Calculated properties

Within hybrid DFT (HSE06), Sc2N in I41/amd is found to have a lowest zone-center optical phonon frequency (negative if imaginary) of 198.2 cm⁻¹.
ordered Al2Sn0.5Si0.5Te in I-4 (in the Al4SnSiSe2 lattice) was studied in DFT (PBEsol), where its lowest zone-center optical phonon frequency (negative if imaginary) equals 20.78 cm⁻¹.
Within hybrid DFT (HSE06), BaMgLi2V2O8 in P-3 is found to have a lowest zone-center optical phonon frequency (negative if imaginary) of 97.43 cm⁻¹.
Within DFT (r2SCAN), In4PNSb2 in Amm2 is found to have a lowest zone-center optical phonon frequency (negative if imaginary) of 34.65 cm⁻¹.
Within DFT (PBEsol), Ni3PdAg in C2/c is found to have a lowest zone-center optical phonon frequency (negative if imaginary) of 73.73 cm⁻¹.
In3BN3P in P3m1 (under biaxial strain of +2% in the (11-20) plane) was studied in MACE-MPA-0 (machine-learned potential), where its lowest zone-center optical phonon frequency (negative if imaginary) equals 49.07 cm⁻¹.
Within optB88-vdW, GaSBr in Pmn21 is found to have a lowest zone-center optical phonon frequency (negative if imaginary) of 43.88 cm⁻¹.
Within DFT (r2SCAN), W2Co3Cu in R-3m (in the Nb2Co3Cu lattice) (remark: doubtful: the cells may be in different spin or electronic states, so their differences needn't come from the stated change) is found to have a lowest zone-center optical phonon frequency (negative if imaginary) of 87.03 cm⁻¹.
Within EAM (force field), Ni2Ag3 in R-3m is found to have a lowest zone-center optical phonon frequency (negative if imaginary) of 50.53 cm⁻¹.
BeZn5S4Te2 in Cm was studied in PET-MAD-S 1.6 (machine-learned potential), where its lowest zone-center optical phonon frequency (negative if imaginary) equals 49.40 cm⁻¹.
Mg4SnS3Se2 in Imm2 was studied in DFT (r2SCAN), where its lowest zone-center optical phonon frequency (negative if imaginary) equals 68.22 cm⁻¹.
Within DFT (PBEsol), PbSi5 in C2/m is found to have a lowest zone-center optical phonon frequency (negative if imaginary) of 34.90 cm⁻¹.
SnHgS2 in P3m1 (uniaxial ε_[11-20] = +1.5%, ε⊥ = 0) was studied in DFT (PBEsol) (remark: doubtful: it relaxed to a cell whose proportions differ from the given one's by over 8%), where its lowest zone-center optical phonon frequency (negative if imaginary) equals 19.18 cm⁻¹.
Within MACE-MPA-0 (machine-learned potential), CsAg2CeCl6 in R3 is found to have a lowest zone-center optical phonon frequency (negative if imaginary) of 29.96 cm⁻¹.
Within DFT (PBEsol), Mg5ZnO6 in P-3m1 (at 5 GPa) is found to have a lowest zone-center optical phonon frequency (negative if imaginary) of 108.5 cm⁻¹, a directionally averaged lattice thermal conductivity κL at 300 K of 18.48 W/(m K), a phonon thermal conductivity κph in the plane normal to c at 300 K of 22.47 W/(m K), a lattice thermal conductivity κL along c at 300 K of 10.51 W/(m K) and an isotropic average of the lattice thermal conductivity tensor at 300 K in the absence of isotopic disorder of 19.82 W/(m K).
Within DFT (PBEsol), CsKO2Cl in Cm (in the CsRbO2Cl lattice) is found to have a lowest zone-center optical phonon frequency (negative if imaginary) of 53.13 cm⁻¹.